First-principles data

According to r²SCAN, TaPd$_{2}$Pt$_{4}$ in C2/m, no. 12 has a reflectance (450 nm) of 61 %, a reflectance (550 nm) of 59 %, a reflectance (633 nm) of 62 % and a reflectance (650 nm) of 63 %.

According to r²SCAN + spin-orbit coupling, RbIrCdH$_{6}$ in P312, no. 149 has a r2SCAN gap with the coupling of 2.99 eV.

According to r²SCAN+rVV10, Na$_{2}$NbI$_{6}$ in R$\bar{3}$, no. 148 has a mean electron mass of 1.80 electron masses.

At the r²SCAN level, Zr4Ta2Ga3C3 in C2/c shows a field gradient Vzz (Ta) of 6.51 ×10²¹ V/m², a field gradient's asymmetry (Ta) of 0.23, a quadrupole coupling size (Ta) of 499 MHz and a highest NQR line (Ta) of 106 MHz.